First-principles data

r²SCAN molecular dynamics run on AlF3, F PKA, α-AlF3 structure, bonded to 2 Al, 176-atom cell at 0 K, kicked along [-0.58 -0.37 0.94 1], 82° from pointing at a bonded neighbour, on a line that passes 0.9 Å from the F atom 2.8 Å ahead (remark: not checked against measurements; from the kinematics of one head-on collision with a free atom) finished: threshold Xe ion energy for any lasting displacement damage = 40.7 eV, electron beam energy threshold for any lasting displacement damage = 137 keV